Ga3Al4As7 [I-4m2, no. 119] by PET-MAD-S 1.6+D3(BJ) (machine-learned potential) => volume 22.5 Å³/atom
CoPt [R-3m, no. 166] by PBEsol+SOC => density of states within about 0.2 eV of the Fermi level 1.032 states/eV per atom, largest spin moment on one atom 1.811 μB, largest orbital moment on one atom, in size 0.095 μB; vs expt.: CoPt (CuAuI type, P4/mmm): ordered moment 1.6 μB (for Co, atomically ordered)
InBiTe2 [R-3m, no. 166] by PBEsol => energy of formation -0.24 eV/atom
MgYAlGe2 [P3m1, no. 156] by r2SCAN => density 4.356 g/cm³, mean distance to the nearest neighbour 2.677 Å, lattice constant a 4.264 Å, lattice constant c 6.911 Å, mean distance from the Al site to its 4 nearest neighbours 2.622 Å
MoRu5Al4 [P4/mmm, no. 123] by PET-MAD-S 1.6 (machine-learned potential) => elastic constant C44 114.9 GPa, Poisson's ratio (Hill average) 0.281, longitudinal speed of sound in a polycrystal 6.287 km/s, transverse speed of sound in a polycrystal 3.472 km/s, elastic Debye temperature 482.8 K
Nb4Mn [I4/m, no. 87] by PET-OMat-S (machine-learned potential) => shear modulus (Hill average) 28.03 GPa, Young's modulus (Hill average) 79.91 GPa, elastic constant C11 222.3 GPa, elastic constant C12 166.0 GPa, elastic constant C13 139.9 GPa, elastic constant C33 269.4 GPa
Ca4AsSbO [I4mm, no. 107], (100) plane strained biaxially by +1.6%, remaining dimensions unchanged by PBEsol+D3 => energy relative to the unstrained cell 4.797 meV/atom, mean in-plane stress, positive in tension 1.972 GPa
Zn2C [P-3m1, no. 164] by r2SCAN-L => energy of formation 0.86 eV/atom
BaAsSi [P-6m2] by sX-LDA => density of states within about 0.2 eV of the Fermi level 0.387 states/eV per atom, mean Fermi velocity 7.742 10⁵ m/s
ordered CuGa0.5Al0.5TeSe [C2, no. 5] by HSE06 => computed smallest direct gap 1.545 eV, hole mass (harmonic mean over directions) 0.295 m_e
NiCuSb2 [P-3m1, no. 164], under biaxial strain of -2% in the (11-20) plane by HSE06 => lowest optical phonon at the zone centre (negative if imaginary) 112.1 cm⁻¹
BaAg2SiS2Te2 [C2, no. 5], under biaxial strain of +2.4% in the (001) plane by HSE06 => longest distance from Si to its first shell of neighbours 2.119 Å, strain normal to the (001) plane -1.300 %
Zr6C2B [P-31m, no. 162], at the lattice parameters of Zr6C2N by optB88-vdW => computed band gap 0.00 eV
CuHg2GaSe4 [I-42m, no. 121] by PBEsol => lowest optical phonon at the zone centre (negative if imaginary) 34.17 cm⁻¹
Sr2IrCu [R3m] by r2SCAN => density of states within about 0.2 eV of the Fermi level 0.561 states/eV per atom, mean Fermi velocity 2.618 10⁵ m/s, shear modulus (Hill average) 12.64 GPa, Young's modulus (Hill average) 33.20 GPa, elastic constant C11 85.95 GPa, elastic constant C12 32.90 GPa
Re3Si4 [I4/mmm, no. 139] by HISS+SOC => volume 12.7 Å³/atom